r2SCAN on HSE06 geometries run on 4H-SiC (P63mc), Cl on C's site next to Mg on Si's site, 4H polytype, charge 0, spin 1/2, on the hexagonal site of C and the quasi-cubic site of Si, about C1 symmetry, nucleus: Si with 3 C at 1.83 Å, 1 Cl at 2.47 Å and 3 Si at 2.61 to 2.64 Å, with the most spin finished: integrated spin magnetization in the atom's Voronoi volume = 0.325 electrons
DD-PBE0 on HSE06 geometries run on monoclinic hafnium dioxide (P21/c, no. 14), (Ta_Hf + Lu_Hf) complex, charge -1, spin 1/2, about C1 symmetry, nucleus: Hf with 7 O at 2.04 to 2.24 Å, 3.41 Å from the atom with the most spin finished: integrated spin magnetization in the atom's Voronoi volume = 0.009 electrons
DD-PBE0 on HSE06 geometries run on diamond cubic silicon (Fd-3m, no. 227), (H_i + Ag_Si) complex, charge 0, spin 1, about C3v symmetry, nucleus: Ag with 1 H at 1.96 Å and 3 Si at 2.43 to 2.44 Å, part of the defect, 2.43 Å from the atom with the most spin (remark: not fully relaxed) finished: integrated spin magnetization in the atom's Voronoi volume = 0.248 electrons